Simulation summary

ordered Ba0.5Ca0.5As(11-20) surface in P-6m2, hexagonal, slab thickness = 11.8 Å by HSE06 -> EA 2.78 eV
Al3B2As5(100) surface in I-4m2, tetragonal, slab thickness = 3.7 Å by HSE06 -> EA 3.54 eV
KBaSb(110) surface in F-43m, cubic, slab thickness = 11.5 Å by HISS -> EA 1.97 eV
ordered Mg0.25Cd0.75S0.25Te0.75(11-20) surface in R3m, rhombohedral, slab thickness = 4.5 Å by r²SCAN -> EA 3.28 eV
InSiTe3 in P-31m, trigonal, 2D form, 1-layer slab by PBEsol+D3 -> EA 4.43 eV
Ca2Ti2SnO8 in C2/m, (110) surface, 10.5 Å film by r²SCAN -> EA 2.90 eV
BaTeI(010) surface in Immm, orthorhombic, slab thickness = 9.7 Å by HSE12 -> EA 3.07 eV
MnGa2O4(110) surface in C2/m, monoclinic, slab thickness = 5.7 Å by LDA (remark: not the ground state) -> EA 4.37 eV
AgCuF3(001) surface in Pnma, orthorhombic, slab thickness = 11.0 Å by r²SCAN (remark: doubtful) -> EA 6.03 eV
alpha-TeVO4(001) surface, slab thickness = 18.1 Å by HSE12 -> EA 3.88 eV
SiO2, thin film exposing the (10-11) face, ≈14-Å-thick layer by PBEsol -> EA 4.75 eV
SnAs in R3m, rhombohedral, 2D form, 1-layer slab by rMS-RPBEl -> EA 3.89 eV